Calculated properties

BaPa2S6 (space group P-31m) | r2SCAN+rVV10 | electron eff. mass (ab plane): 7.1 m_e | electron effective mass along c: 11 m_e
Br10 Fe1 La6 (space group P4$_1$) | r2SCAN+rVV10 | electron eff. mass (ab plane): 7.7 m_e | electron effective mass along c: 3.6 m_e
Y2Mo3O12 (space group Pba2) | r²SCAN | electron effective mass along c: 1.9 m_e | effective electron mass in the a direction: 3.2 m_e | electron effective mass along [010]: 3.4 m_e
O7 P2 V1 Zn1 (space group P$\bar{1}$) | r2SCAN+U | conduction-band effective mass at 13° to the b direction: 0.49 m_e | effective mass of electrons at an angle of 23° to the normal of the (100) plane: 0.57 m_e | effective electron mass at 17° to the ab-plane normal: 0.68 m_e
C$_{16}$H$_{19}$NO$_4$ (space group P2$_1$) | r2SCAN+rVV10 | electron effective mass along [010]: 17 m_e
Co2 In1 Sb1 Ta2 (space group I$\bar{4}$2d) | r²SCAN | electron eff. mass (ab plane): 1.2 m_e | electron effective mass along c: 1.3 m_e
Cs2 F12 Ga3 Li1 (space group R$\bar{3}$m) | r²SCAN | electron eff. mass (ab plane): 0.55 m_e | electron effective mass along c: 0.60 m_e
Cl8 Cs1 Mn2 Pb1 (space group P$\bar{3}$) | r2SCAN+U+rVV10 | electron eff. mass (ab plane): 1.5 m_e | electron effective mass along c: 1.1 m_e
C$_{12}$H$_{19}$Cl$_3$O$_3$Si$_2$ (space group P$\bar{1}$) | r2SCAN+rVV10 | effective electron mass at 12° to the ab-plane normal: 4.5 m_e | electron m* at 17° relative to [1$\bar{1}$0]: 6.0 m_e | electron m* at 7° relative to [110]: 11 m_e
Ba1 Hf15 O31 (space group P1) | r²SCAN | effective electron mass in the a direction: 2.5 m_e | electron effective mass at 2° from the normal to the ac plane: 36 m_e
Gd4 N2 Se3 (space group C2/m) | r²SCAN | electron effective mass along [010]: 0.44 m_e | effective mass m$_n$* for electrons 18° away from the a axis: 2.3 m_e | effective electron mass at 18° to the ab-plane normal: 4.8 m_e
Cs3SbBr6 (space group P42/m) | r2SCAN+rVV10 | electron eff. mass (ab plane): 1.4 m_e | electron effective mass along c: 0.43 m_e
O6 Pr1 Sc1 Te1 (space group P$\bar{3}$1c) | r²SCAN | electron eff. mass (ab plane): 0.91 m_e | electron effective mass along c: 1.1 m_e
Br2 I1 La1 (space group Cmcm) | r2SCAN+rVV10 | electron effective mass along [010]: 1.1 m_e | effective electron mass in the a direction: 1.3 m_e | electron effective mass along c: 1.6 m_e
H12 Ir2 Ra3 (space group P$\bar{3}$m1) | r²SCAN | electron eff. mass (ab plane): 1.1 m_e | electron effective mass along c: 0.89 m_e
Cl8 Cs2 Zr1 (space group C2/m) | r2SCAN+rVV10 | effective mass of electrons at an angle of 15° to the normal of the (100) plane: 0.48 m_e
La2ScSbO7 (space group Imma) | r²SCAN | electron effective mass along c: 0.57 m_e | electron effective mass along [010]: 0.67 m_e | effective electron mass in the a direction: 0.69 m_e
LiCdF4 (space group P-1) | r²SCAN | effective electron mass at 6° to the ab-plane normal: 4.0 m_e | conduction-band effective mass at 8° to the b direction: 22 m_e | effective mass m$_n$* for electrons 3° away from the a axis: 39 m_e
Cr1 F8 In2 Sr1 (space group P$\bar{1}$) | r2SCAN+U | electron effective mass m$_e$* at 3° from c: 0.39 m_e | effective mass of electrons at an angle of 4° to the normal of the (100) plane: 0.93 m_e | electron effective mass at 2° from the normal to the ac plane: 1.5 m_e
Br2 Co1 F2 K2 (space group C2/m) | r2SCAN+U | electron effective mass along [010]: 40 m_e
C$_{12}$H$_{36}$Br$_2$P$_4$Tc (space group I$\bar{4}$2m) | r2SCAN+rVV10 | electron eff. mass (ab plane): 19 m_e | electron effective mass along c: 12 m_e
H4 La1 N12 P6 (space group Aem2) | r²SCAN | electron effective mass along [010]: 2.0 m_e | effective electron mass in the a direction: 3.8 m_e | electron effective mass along c: 5.4 m_e
La1 N3 W1 (space group C2/c) | r²SCAN | electron effective mass m$_e$* at 5° from c: 1.2 m_e | electron effective mass along [010]: 3.8 m_e | effective mass of electrons at an angle of 5° to the normal of the (100) plane: 4.7 m_e
Na3SiS3 (space group P21/c) | r²SCAN | electron effective mass along [010]: 0.39 m_e | electron m* at 5° relative to [10$\bar{1}$]: 0.45 m_e | electron m* at 7° relative to [101]: 1.6 m_e